DFT results

Calculations on SnCl2F2 (I4/mmm) with r2SCAN+rVV10 yield a crystallographic density Dx of 3.20 g cm⁻³ and a crystal binding energy relative to isolated atoms of 3.53 eV atom⁻¹.